Computed values

Q: What does SCAN+rVV10 give for ZrIn<sub>2</sub>Al(100) (I4/mmm, tetragonal) (8.2 Å thick)?
A: The work function Φ is 4.29 eV.

Task: estimate the SOGGA result for the point defect Sn<sub>Al</sub> (site 1 of 3) in Hf<sub>2</sub>CoAl<sub>8</sub> (Cmmm, orthorhombic) (on 1 of 24 sublattice sites) (remark: doubtful: it includes the strain energy of another functional's geometry).
Answer: ΔE<sub>sub</sub> 0.69 eV

Task: estimate the rVV10 result for WMoS<sub>3</sub>Se (Pmn2<sub>1</sub>, orthorhombic).
Answer: atomic volume 19.3 Å^3/atom

Task: estimate the hybrid DFT (HSE06) result for the point defect Sc<sub>Nb</sub> (site 4 of 5) in TaNbC (P3m1, trigonal) (doped with 20% scandium).
Answer: density of states within about 0.4 eV of the Fermi energy 0.325 states/eV per atom

Task: estimate the DFT (PBEsol) result for HfAu<sub>5</sub>(100) (C2/m, monoclinic) (4.4 Å thick).
Answer: work function Φ 4.89 eV

Task: estimate the DFT (PBEsol) result for the neutral point defect In<sub>Au</sub> (site 2 of 3) in Au<sub>5</sub>In (P2/m, monoclinic) (supercell size: 36 atoms).
Answer: density of states within about 0.4 eV of the Fermi energy 0.291 states/eV per atom

Task: estimate the DFT (r2SCAN) result for Co<sub>2</sub>Pt<sub>3</sub>Ni<sub>4</sub> (C2/m, monoclinic).
Answer: mean separation ⟨d⟩ between cobalt and its 12 closest neighbors 2.582 Å

Task: estimate the DFT (r2SCAN) result for Pt<sub>2</sub>Au<sub>3</sub>Ag<sub>2</sub>(001) (C2/m, monoclinic) (17.0 Å thick).
Answer: γ<sub>surf</sub> 1.05 J/m2

Q: What does hybrid DFT (HSE06) give for Pb2CdS3 (Immm) (remark: doubtful: it includes the strain energy of another functional's geometry)?
A: The formation energy is -0.55 eV atom⁻¹.

Task: estimate the r²SCAN-L result for the point defect Ru<sub>In</sub> in CuAu-ordered CuInS<sub>2</sub> (on 1 of 8 sublattice sites).
Answer: net spin magnetisation per cell 0.993 Bohr magnetons and largest atomic spin magnetic moment 0.639 Bohr magnetons

Task: estimate the vdW-DF-C09 result for the (10-10) surface of MnPdS2 (R-3m) (3.6 Å film).
Answer: magnetic moment per atom 0.52 μB per atom

Task: estimate the MACE-MPA-0 (machine-learned potential) result for V<sub>2</sub>Ru<sub>4</sub>GaSi (P4<sub>2</sub>/mmc, tetragonal).
Answer: formation energy -0.46 eV atom⁻¹